According to r²SCAN, an O atom (bonded to 1 In, 1 Ga and 1 Zn; to 2 In, 1 Ga and 1 Zn without the defect; 2.51 Å from the defect) at an O vacancy holding one H (charge -1; as H on metal; the missing O was bonded to 2 In and 2 Ga; nearest metals Ga at 1.8 Å, Ga at 2.3 Å, In at 2.5 Å, Zn at 3.4 Å and In at 3.5 Å) in melt-quenched amorphous InGaZnO<sub>4</sub> (quench rate 270 K/ps) (remark: not checked against measurements; a learned potential made the glass; the structure isn't a minimum in HSE06; it may ionize in a larger cell; metals trap two of the electrons, and in HSE06 such forms are almost never as stable as charge +1; includes a lasting rearrangement of the glass; without the cell's charged background, about 0.2 eV higher per unit of positive charge; with the core hole its sign may differ) has an initial-state O 1s core-level binding energy shift relative to the O average in the defect-free film of -0.51 eV and an initial-state O 1s core-level binding energy shift relative to the same atom in the defect-free structure of -0.58 eV.